DFT results

4H polytype of SiC (P6₃mc) with nitrogen substituted for 2.78% of its silicon atoms (1.3×10²¹ dopants per cm³), r2SCAN cell dimensions of the dopant-free crystal, periodic neutral dopants, k site 4-fold coordinated by C, local point group m, spin-orbit effects excluded | LAK on r2SCAN geometries (remark: not checked against measurements; another form is close in energy, and other methods may prefer it; the valence band edge is ill-defined) | theoretical mean energy of the minority-spin N p level in the gap (above the valence band edge) 2.36 eV | theoretical bottom of the minority-spin N p level in the gap (above the valence band edge) 2.22 eV | theoretical top of the minority-spin N p level in the gap (above the valence band edge) 2.54 eV | filling of the minority-spin N p level in the gap 0.0 % | share on N of the minority-spin N p level in the gap 29 %